Simulation summary

* Ge(110) surface with each topmost Ge atom bonded to one H atom, etch step (*Ge)(*GeH)2Ge(NH2) + HCl(g) → (*Ge)(*GeH)GeCl(NH2) + *GeH2 (HCl breaking the Ge-Ge chain bond), 1.36 nm² cell: r2SCAN+rVV10 (remark: so low a frequency is only rough) lower bound on the magnitude of the TS imaginary frequency 196 cm-1
* (101) surface of α-cristobalite SiO2 with 4.9 Q³ silanols per nm², reaction O-Ti(OMe)3* + H2O → O-Ti(OH)(OMe)2* + MeOH (co-reactant's ligand exchange; following O-H* + Ti(OMe)4 → O-Ti(OMe)3* + MeOH; the grafted Ti is bonded to one O and one OH of the surface), 1.63 nm² cell: r2SCAN+rVV10 lower bound on the magnitude of the TS imaginary frequency 256 cm-1
* Si(001) 2x1 (rest of the surface covered with H), reaction F* + H* → HF(g) (recombinative desorption) at facing atoms of two dimer rows (Si-F and Si-H), 2.36 nm² cell: r2SCAN+rVV10 (remark: so low a frequency is only rough) lower bound on the magnitude of the TS imaginary frequency 101 cm-1
* bare AlN(11-20), reaction Ga(C2H5)3(g) → Ga(C2H5)2* + C2H5* (dissociative adsorption; Ga(C2H5)2 goes to the N atom and C2H5 to the Al atom) at two bonded surface atoms (bare Al and bare N), 1.07 nm² cell: r2SCAN+rVV10 (remark: so low a frequency is only rough) lower bound on the magnitude of the TS imaginary frequency 48 cm-1
* OH-terminated amorphous Ta2O5 (4.7 OH/nm²), reaction O-Ti(OiPr)3* + H2O → O-Ti(OH)(OiPr)2* + iPrOH (co-reactant's ligand exchange; following O-H* + Ti(OiPr)4 → O-Ti(OiPr)3* + iPrOH; the grafted Ti is bonded to two O and one OH of the surface), 1.27 nm² cell: r2SCAN+rVV10 (remark: one patch of a glass that a learned potential made) lower bound on ν_imag at the transition state 374 cm-1
* m-ZrO2(-111) surface, adsorbate-free, reaction SiH3(NiPr2) → SiH3* + NiPr2* (dissociative adsorption), 1.33 nm² cell: r2SCAN+rVV10 (remark: so low a frequency is only rough) lower bound on the magnitude of the TS imaginary frequency 86 cm-1
* bare α-Al2O3(1-102) slab, etch step *Al + *OH + HCl(g) → *Al-Cl + H2O(g) (HCl turning OH into H2O; once the site has reacted with 1 HCl), 1.22 nm² cell: r2SCAN+rVV10 (remark: the saddle covers only a later part of the step; so low a frequency is only rough) lower bound on the magnitude of the TS imaginary frequency 90 cm-1
* bare anatase TiO2(101), etch step F2(g) → F (on 1 O) + F (on 1 Ti) (F2 breaking its F-F bond), 1.16 nm² cell: r2SCAN+rVV10 (remark: so low a frequency is only rough) lower bound on the magnitude of the TS imaginary frequency 80 cm-1
* H-covered Si0.25Ge0.75(001)-2×1, strained to the lattice of Si (−3.0%), reaction H* + H* → H2(g) (recombinative desorption) at neighbouring atoms of two dimers in one row (Si-H and Si-H), 2.36 nm² cell: r2SCAN+rVV10 (remark: one random arrangement of the alloy; so low a frequency is only rough) lower bound on the magnitude of the TS imaginary frequency 194 cm-1